Simulation summary

## AlOs₂Ta in Fm3̄m, No. 225, in the VOs₂Al lattice
LDA results
remark: without LO-TO splitting
highest optical phonon frequency at Γ: 370 cm⁻¹

## ordered Zr₀.₂₅Ti₀.₇₅O₂ in Cmmm, No. 65, [100]–[010] shear strain: +4.5%
PBE0 results
calculated minimum vertical band gap: 4.570 eV